Simulation summary

V_O near the SiO2/Si(001) interface, model 3, 5.7 Å into the amorphous SiO2 from interface 1, total charge 0, reaction: Si-Si + a free H atom → Si• + H-Si, or a bridge of H; r2SCAN + harmonic transition-state theory (remark: one path at one site in one model; only H's modes are counted; no tunnelling; not checked against measurements); kinetic isotope effect on the reverse rate, hydrogen over deuterium (at 125 °C): 4.3; kinetic isotope effect on the reverse rate, hydrogen over deuterium (at 400 °C): 2.3